Calculated properties

[PBE] MgZnSe2 (R3m), Sb substituting for Mg, 1 in 7: net spin moment of the cell = 0.924 μB, largest spin moment on one atom = 0.206 μB